a-InGaZnO₄, reaction Ga-O + H2 → Ga-H + H-O of one molecule with one Ga-O bond, at one 2.11 Å bond picked as typical, with the attacked Ga bonded to 5 O, and the leaving O to 1 Zn, 2 In and 1 Ga at angles of 98°, 110° and 139° to the bond, in the product | r2SCAN+rVV10 (remark: a learned potential made the glass; other bonds change too; reducing the cations instead may be far more favourable) | Bader effective charge of the Ga being attacked 1.79 e | partial charge (Bader) on the leaving O -1.30 e | partial charge (Bader) on the attacking H of the molecule -0.39 e | net Bader charge on the transferring H 0.64 e